Simulation summary

Calculations on Ce2LaRb3Te6 (space group C2/m) with r2SCAN+rVV10 yield an E_above_hull of 0.0 meV per atom, a cohesion energy of 4.23 eV/atom, a crystallographic density D_x of 4.99 g/cc and a formation enthalpy with spin-orbit coupling of -1.684 eV/atom.